Computed values

According to MACE-MPA-0 (machine-learned potential), the (100) surface of Sr2ZrTiO6 (I4/m) (8.4 Å film) has a specific surface energy of 0.95 J m-2.
According to WC, the L12 Co3Ta (111) surface (#221) (4.1-Å-thick slab) (remark: doubtful: it includes the strain energy of another functional's geometry) has a specific surface energy of 3.23 J m-2.
At the DFT-PBE level, the ZnCdS2 (11-20) surface (#160) (3.9-Å-thick slab) (remark: doubtful: it includes the strain energy of another functional's geometry) shows a specific surface energy of 0.35 J m-2.
At the SevenNet-l3i5+D3(BJ) (machine-learned potential) level, the TaPb2YO6 (010) surface (#38) (9.3-Å-thick slab) shows a specific surface energy of 0.91 J m-2.
According to DFT-PBEsol, the rock-salt yttrium bismuthide (001) surface (#225) (12.5-Å-thick slab) has a specific surface energy of 0.57 J m-2.
At the MEAM (force field) level, the FeCo (11-20) surface (#187) (7.4-Å-thick slab) shows a specific surface energy of 2.30 J m-2.
According to DFT (LDA), the (010) surface of Ti2N2O (Cmc21) (12.0 Å film) (remark: doubtful: it includes the strain energy of another functional's geometry) has a specific surface energy of 1.57 J m-2.
Experiment gives Ag (Fm-3m) a mean surface energy of 1.14 J/m² (crystal-vapour). At the SCC-DFTB (tight binding) level, the (0001) surface of hcp Ag (P63/mmc) (11.7 Å film) shows a specific surface energy of 1.09 J m-2.
At the DFT-PBEsol level, the AgMgN (010) surface (#62) (3.6-Å-thick slab) shows a specific surface energy of 0.94 J m-2.
At the PET-OMAD-S (machine-learned potential) level, the zinc-blende ZnS (110) surface (3.9-Å-thick slab) shows a specific surface energy of 0.42 J m-2.
At the MACE-MPA-0 (machine-learned potential) level, the Sc2GeHfO7 (010) surface (#8) (13.2-Å-thick slab) shows a specific surface energy of 1.12 J m-2.
According to DFT-PBEsol, the (11-20) surface of Ga3Al2P5 (R3m) (5.8 Å film) (remark: doubtful: it includes the strain energy of another functional's geometry) has a specific surface energy of 0.97 J m-2.
According to LAK, the wurtzite aluminum arsenide (10-10) surface (#186) (13.9-Å-thick slab) (remark: doubtful: it includes the strain energy of another functional's geometry) has a specific surface energy of 0.79 J m-2.
In the lab, the (110) surface of GaAs (F-43m) shows a surface energy of 0.73 J/m² (single crystal, (110) face, indentation bend fracture). At the r2SCAN+D3(BJ)+SOC level, the zinc-blende gallium(III) arsenide (110) surface (8.1-Å-thick slab) (remark: doubtful: it includes the strain energy of another functional's geometry) shows a specific surface energy of 0.84 J m-2.
According to optB88-vdW, the (101) surface of NaGaSe2 (I4/mcm) (4.9 Å film) (remark: doubtful: it includes the strain energy of another functional's geometry) has a specific surface energy of 0.34 J m-2.
At the DFT (LDA) level, the CoVSi (110) surface (#216) (15.3-Å-thick slab) (remark: doubtful: it includes the strain energy of another functional's geometry) shows a specific surface energy of 3.06 J m-2.
According to PET-MAD-S 1.6 (machine-learned potential), the W2Ti (100) surface (#69) (6.3-Å-thick slab) has a specific surface energy of 3.43 J m-2.
According to DFT (r2SCAN), the GaIn2YN4 (010) surface (#8) (3.6-Å-thick slab) has a specific surface energy of 1.14 J m-2.
At the DFT-PBE level, the W3GeSi5 (001) surface (#5) (6.6-Å-thick slab) (remark: doubtful: it includes the strain energy of another functional's geometry) shows a specific surface energy of 2.03 J m-2.
According to DFT-PBE, the GaAlN2 (100) surface (#115) (7.9-Å-thick slab) (remark: doubtful: it includes the strain energy of another functional's geometry) has a specific surface energy of 2.01 J m-2.
At the DFT-PBE level, the InCdScO4 (11-20) surface (#160) (3.4-Å-thick slab) (remark: doubtful: it includes the strain energy of another functional's geometry) shows a specific surface energy of 0.92 J m-2.
According to DFT-PBE, the Cu2Pt (100) surface (#12) (11.9-Å-thick slab) has a specific surface energy of 1.75 J m-2.
At the DFT (r2SCAN) level, the (001) surface of ZrTiO4 (P21) (10.3 Å film) shows a specific surface energy of 2.50 J m-2.
According to MEAM (force field), the (11-20) surface of L11 NiCu (R-3m) (8.8 Å film) has a specific surface energy of 1.65 J m-2.